ThBi2 (P4/nmm), (001) surface by r2SCAN+rVV10 => work function 4.71 eV
Pa3C(0 1 1) (Immm, orthorhombic) by r2SCAN+rVV10 => work function 3.20 eV